Simulation summary

compound, case, theory, minimum Zn-Rh distance [Å], net Bader charge of the Zn solute atom [e], "segregation-induced normal expansion of the grain boundary, relative to the undecorated boundary [Å]"
Zn in fcc Rh (at the Σ3 (111)[1-10] coherent twin STGB), "taking the place of rhodium atoms, 5.33 solute atoms per square nanometre", DFT (r2SCAN), 2.68, 0.49, -0.01